DFT results

## (2×1)-reconstructed silicon (100) surface with one bromine atom bonded to each dimer atom, one impact of a neutral 50 eV Ar atom, incident at 75° from the normal, on a line that passes 1.68 Å from Br 2.1 Å above the top and 0.29 Å from Br 2.1 Å above the top, slab at 0 K, depths below the host's highest atom, negative above it
r2SCAN molecular dynamics results
remark: one trajectory, not a mean
projectile depth position (t = 0.8 fs): -5.53 Å
projectile depth position (t = 5 fs): -5.36 Å
projectile depth position (t = 9.2 fs): -5.19 Å
projectile depth position (t = 13.4 fs): -5.02 Å
projectile depth position (t = 17.6 fs): -4.86 Å
projectile depth position (t = 21.7 fs): -4.69 Å

## rearranged form of amorphous SiO2 with F, one impact of a neutral 15 eV Ar atom, incident along the normal, aimed at a point 0.1 Å from the highest Si atom, on a line that passes 0.89 Å from F 0.8 Å above the top and 0.10 Å from Si 0.4 Å below the top, slab at 0 K, depths below the host's highest atom, negative above it
r2SCAN molecular dynamics results
remark: one trajectory, not a mean; a learned potential made the glass
projectile depth position (t = 1.3 fs): -3.98 Å
projectile depth position (t = 8.9 fs): -3.33 Å
projectile depth position (t = 16.7 fs): -2.69 Å
projectile depth position (t = 25.5 fs): -2.06 Å
projectile depth position (t = 39.3 fs): -1.45 Å
projectile depth position (t = 65.9 fs): -1.23 Å